First-principles data

According to r2SCAN+rVV10, anatase TiO₂ (110) (bulk I41/amd, free-standing slab, 10 cation layers) (adsorbate-free) (remark: not checked against measurements) has an average net cation charge from Bader analysis in cation layer 1 from the surface, mean of both surfaces of 2.21 e, an average net cation charge from Bader analysis in cation layer 2 from the surface, mean of both surfaces of 2.28 e, an average net cation charge from Bader analysis in cation layer 3 from the surface, mean of both surfaces of 2.35 e, an average net cation charge from Bader analysis in cation layer 4 from the surface, mean of both surfaces of 2.35 e and an average net cation charge from Bader analysis in cation layer 5 from the surface, mean of both surfaces of 2.35 e.